DFT results

## the first transition state in the aqueous cleavage of the In-P bond of In(OH)2(H2O)-PH2 (a cluster model of InP) by OH⁻, 1 further explicit water, etchant at 1 mol/L, hydrolysis; at this point: In-P breaks
B3LYP-D4/C-PCM results
internuclear distance of the scissile In–P bond to the leaving group: 3.496 Å
magnitude of the imaginary wavenumber: 96 cm⁻¹